r2SCAN+rVV10 run on AlN(0001), with OH on three in four of the top Al atoms and H2O on the rest, after adsorbing 4.0 HF per nm², 1.00 nm² cell (remark: a rebuilt layer, which a real surface needn't reach; the polar slab has an unscreened field; the starting surface has a lower form) finished: mean Bader charge before the modification (lifted surface Al bonded to 1 F of the added atoms) = 2.52 e, mean Bader charge after the modification (lifted surface Al bonded to 1 F of the added atoms) = 2.60 e